Calculated properties

We ran SevenNet-l3i5 (machine-learned potential) on a neutral vacant strontium site (VSr) in SrCu2O3 (Cmmm, #65) (36-atom supercell, elemental reference states) and found that its E_f is 5.82 eV.
We ran DFT (LDA) on a TiPtSiGe(100) slab (Pmn21, #31) (3.7 Å thick layer) and found that its ionization energy is 4.38 eV.